Calculated properties

LaSb (lanthanum antimonide) (P-6m2), (11-22) face; r²SCAN; ionization energy: 3.92 eV
Zn2I5Cl (11-2) (C2/c); r²SCAN; ionization energy: 6.40 eV
BaZnCl2F2 (010) (Cmc21); r²SCAN; ionization energy: 7.53 eV
CsTl3Sn4S6 (P21), (100) surface; r2SCAN+rVV10; ionization energy: 4.49 eV
B2O3NH3 (P21), (001) surface; r2SCAN+rVV10; ionization energy: 6.92 eV
BaBe8As2P4 (107) (Immm); r2SCAN+rVV10; ionization energy: 4.26 eV
ZnGeAs2 (P-4m2), (001) surface; r2SCAN+rVV10; ionization energy: 4.48 eV
LiIn2AsS2 (001) (I-4m2); r²SCAN; ionization energy: 4.78 eV
cubic zirconium vanadate (100) (Pa-3); r²SCAN; ionization energy: 8.81 eV
KZnGaAs2 (100) (Pnma); r2SCAN+rVV10; ionization energy: 2.71 eV
Mg4HgS5 (11-20) (R3m); r²SCAN; ionization energy: 6.02 eV
Li5AsO5 (C2/m), (010) surface; r²SCAN; ionization energy: 5.39 eV
LaN (lanthanum nitride) (R3m), (11-20) face; r2SCAN+rVV10; ionization energy: 2.74 eV
PbBiZrNbO7 (P41), (100) surface; r²SCAN; ionization energy: 6.13 eV
Rb2PbF6 (rubidium hexafluoroplumbate) (P-3m1), (01-11) face; r²SCAN; ionization energy: 9.19 eV
Bi2VTe4 (R-3m), (0001) surface; r2SCAN+rVV10; ionization energy: 4.58 eV
MgCd2Sb6 (110) (I4122); r2SCAN+rVV10; ionization energy: 4.68 eV
SrBe4ZrO7 (11-20) (P63mc); r²SCAN; ionization energy: 7.07 eV
Ga2SiS (110) (I-42d); r²SCAN; ionization energy: 5.34 eV
KMg2BiSe (P21/c), (102) surface; r2SCAN+rVV10; ionization energy: 3.95 eV
Cs2KSbF6 (100) (I4/m); r2SCAN+rVV10; ionization energy: 5.91 eV
YSbO4 (010) (C2/c); r²SCAN; ionization energy: 7.84 eV
α-PbO2-type magnesium fluoride (110); r²SCAN; ionization energy: 9.03 eV
FeF3 (iron trifluoride) (Pm-3m), (110) face; r2SCAN+U; ionization energy: 10.31 eV
sperrylite (platinum diarsenide), (100) face; r²SCAN; ionization energy: 5.26 eV
TlSbP2S6 (10-1) (P21); r²SCAN; ionization energy: 6.25 eV
ScSbO4 (100) (Cmmm); r²SCAN; ionization energy: 7.73 eV
calcite-type ferric borate (10-14); r2SCAN+U; ionization energy: 7.28 eV
palmierite-type strontium orthovanadate (10-11); r²SCAN; ionization energy: 4.96 eV
Bi2O2Te (I4/mmm), (112) surface; r2SCAN+rVV10; ionization energy: 4.75 eV
Sr2HfO4 (001) (Pbca); r²SCAN; ionization energy: 4.29 eV
Cs2Rb8Cr11Te16 (010) (Cm); r²SCAN; ionization energy: 3.04 eV